DFT results

We ran r2SCAN0 on rutile magnesium fluoride [P4_2/mnm] and found that its magnetic moment per atom is 0.00 μB per atom.
When cubic carbon tetrafluoride [I-43m] is calculated with optB86b-vdW, the D_calc is 2.03 g/cc and the ΔE vs. competing phases is 10 meV/atom.
When monoclinic CoPtGa2Te6 [P2/m] is calculated with r2SCAN+rVV10, the average volume per atom is 26.2 Å3/atom.
We ran r2SCAN+U on triclinic NiFeHfO5 [P-1] and found that its D_calc is 7.18 g/cc.
When In2Al [P-3] is calculated with r2SCAN meta-GGA, the D_calc is 6.13 g/cc, the cohesive energy per atom is 2.78 eV atom⁻¹ and the density of states at the Fermi level is 0.40 per eV per atom.
We ran r2SCAN meta-GGA on hexagonal Mo3GaC2 [P-6m2] and found that its D_calc is 8.69 g/cc, its ΔE vs. competing phases is 50 meV/atom, its cohesive energy per atom is 5.94 eV atom⁻¹ and its density of states at the Fermi level is 0.42 per eV per atom.
When orthorhombic Ca5CAs2 [Pbam] is calculated with r2SCAN+rVV10 (remark: the magnetic order is undecided), the magnetic moment per atom is 0.00 μB per atom.
We ran r2SCAN meta-GGA on monoclinic NbMoSn2 [P2/c] and found that its theoretical electronic band gap is 0.00 eV.
When triclinic KCd2MnO4(OH)4 [P-1] is calculated with HSE06 hybrid DFT, the theoretical minimum direct band gap is 1.48 eV and the theoretical energy gap including spin-orbit interaction is 1.48 eV.
When cubic Rb2PaHfTe6 [Fm-3m] is calculated with r2SCAN+rVV10, the magnetic moment per atom is 0.00 μB per atom.
We ran r2SCAN+rVV10 on orthorhombic Hf3BN5 [Pnma] and found that its D_calc is 10.05 g/cc, its ΔE vs. competing phases is 46 meV/atom and its cohesive energy per atom is 7.38 eV atom⁻¹.
When Ti7VRu16Ge8 [Fm-3m] (double counting: fixed, bands: r2scan, kelvin: 600) is calculated with r2SCAN+DMFT at 600 K with a fixed double counting, the proportion of states on the magnetic ions at the poorer edge of the DMFT band gap, defined as 0 if the gap is absent or set by a broad band is 0.00 %.
We ran r2SCAN meta-GGA on InRuO4 [P21/c] and found that its D_calc is 6.74 g/cc, its ΔE vs. competing phases is -10 meV/atom and its cohesive energy per atom is 4.73 eV atom⁻¹.
We ran r2SCAN meta-GGA on tetragonal MnFe5Pt2 [P-4m2] and found that its D_calc is 11.27 g/cc, its ΔE vs. competing phases is 107 meV/atom, its cohesive energy per atom is 4.94 eV atom⁻¹ and its density of states at the Fermi level is 0.47 per eV per atom.
We ran r2SCAN meta-GGA on the (01-15) surface of NaSrI3 [R-3] and found that its γ_surf is 0.15 J/m^2.
When Ti3Cu3Sb4 [Cmcm] is calculated with r2SCAN+rVV10, the maximum local magnetic moment is 0.52 Bohr magnetons, the net magnetization is 0.00 T, the magnitude of the spin polarisation P at the Fermi energy is 0.00 % and the energetic preference for ferromagnetism over the lowest-lying alternative ordering is -5 meV per magnetic atom.